a (001)-oriented Ba4GeBr4 surface [C2/m] (10.0 Å slab) was studied in r²SCAN, where its ionization potential equals 3.06 eV.

Zn-site Ni (NiZn) (site 3 of 5) in Ca2Zn7In [P-4m2] (with 14.3% nickel) was studied in r²SCAN (remark: doubtful: the k-mesh, or the interpolation on it, may be too coarse), where its lattice constant a equals 4.149 Å and its lattice constant c equals 10.89 Å.

Within HSE, CsAu2P [Cmcm] is found to have a computed smallest direct gap of 1.669 eV.

Within PET-MAD-S 1.6 (machine-learned potential), Hf4SiC2 [Cmcm] is found to have a volume of 15.2 Å³ per atom.

Hf substituting for Ti (site 2 of 2) in TiSiC2 [R3m] (1 in 8) was studied in optB86b-vdW (remark: doubtful: it includes the strain energy of another functional's geometry), where its substitution energy equals 0.10 eV.

Within LDA, FeIr2Ni [I-4m2] is found to have a density of states within about 0.2 eV of the Fermi level of 1.349 states/eV per atom, a mean Fermi velocity of 2.679 10⁵ m/s, a spin polarisation near the Fermi level of -20.61 % and a largest spin moment on one atom of 2.154 μB.

Within GGA-PBEsol, MgInVO4 [Imma] is found to have a density of states within about 0.4 eV of the Fermi level of 0.389 states/eV per atom, a spin polarisation near the Fermi level of 99.24 % and a largest spin moment on one atom of 1.806 μB.

Within r²SCAN+SOC, a neutral Sb vacancy (VSb) in Ti7Nb3Ga3Sb3 [P-62m] (32-atom simulation cell, with respect to the elemental phases) (remark: doubtful: it includes the strain energy of another functional's geometry) is found to have a defect formation energy of 3.62 eV.

Within GGA-PBEsol, In substituting for Ni in perovskite KNiF3 [Pm-3m] (1 in 6) (remark: doubtful: the moment doesn't fit the electron count, so bands are partly filled on this k-mesh) is found to have a net spin moment of the cell of 1.25 μB and a largest spin moment on one atom of 1.486 μB.

Ru2AgCu3 [Pm] was studied in GGA-PBEsol, where its lattice constant a equals 2.507 Å, its lattice constant b equals 4.435 Å, its lattice constant c equals 7.208 Å, its density equals 10.54 g/cm³, its mean distance to the nearest neighbour equals 2.507 Å and its mean distance from Cu to its 12 nearest neighbours equals 2.641 Å.

Within HISS, a (11-20) thin film of TaWC2 (~7 Å thick, outermost Ta replaced by Mo) is found to have a density of states within about 0.2 eV of the Fermi level of 0.383 states/eV per atom.

Mg4GaSn5 [P4/mmm] was studied in PET-OMat-S (machine-learned potential), where its shear modulus (Hill average) equals 10.33 GPa, its Young's modulus (Hill average) equals 28.81 GPa, its elastic constant C11 equals 72.75 GPa, its elastic constant C12 equals 26.91 GPa, its elastic constant C13 equals 36.09 GPa and its elastic constant C33 equals 64.18 GPa.